{"formula": "low-density amorphous InGaZnO4 (5.24 g/cm³)", "case": "Zn atom (bonded to 3 O; 1.56 Å from the defect) at an O vacancy (charge 0; the missing O was bonded to 1 In and 2 Zn; nearest metals Zn at 1.6 Å, In at 1.8 Å, Zn at 2.1 Å, Zn at 3.8 Å and In at 4.0 Å)", "xc": "r²SCAN", "remark": "such values missed their lab check; a learned potential made the glass", "quadrupole coupling C_Q of ⁶⁷Zn [MHz]": 26.0, "field-gradient asymmetry η": 0.51}
{"formula": "In-Ga-Zn oxide (amorphous, 1:3:6 metal atomic ratio)", "case": "Zn atom (with a share of the trapped electrons; neighbours O at 1.96, 1.98 and 2.03 Å; nearest metal Ga at 2.52 Å; 1.53 Å from the defect) at an O vacancy (charge 0; the missing O was bonded to 1 Ga and 3 Zn; nearest metals Zn at 1.5 Å, Ga at 1.5 Å, Zn at 2.0 Å, Zn at 2.3 Å and Zn at 3.4 Å)", "xc": "HSE06 on r2SCAN geometries", "remark": "such values missed their lab check; a learned potential made the glass", "quadrupole coupling C_Q of ⁶⁷Zn [MHz]": 14.9, "field-gradient asymmetry η": 0.30}
{"formula": "In-Ga-Zn oxide (amorphous, 1:1:4 metal atomic ratio)", "case": "Zn atom (bonded to 4 O; 2.47 Å from the defect) at an O vacancy (charge 0; the missing O was bonded to 1 In and 3 Zn; nearest metals Zn at 1.5 Å, Zn at 1.7 Å, In at 1.9 Å, Zn at 2.5 Å and Zn at 3.6 Å)", "xc": "LAK on r2SCAN geometries", "remark": "such values missed their lab check; a learned potential made the glass", "quadrupole coupling C_Q of ⁶⁷Zn [MHz]": 28.6}
{"formula": "amorphous In-Ga-Zn oxide (In:Ga:Zn = 1:1:2)", "case": "Zn atom (bonded to 4 O; 2.77 Å from the defect) at interstitial H (charge +1; as a hydroxyl; nearest metals Ga at 2.4 Å, Zn at 2.5 Å, Zn at 2.6 Å, Zn at 2.8 Å and Ga at 2.9 Å)", "xc": "HSE06 on r2SCAN geometries", "remark": "such values missed their lab check; a learned potential made the glass", "quadrupole coupling C_Q of ⁶⁷Zn [MHz]": 11.7}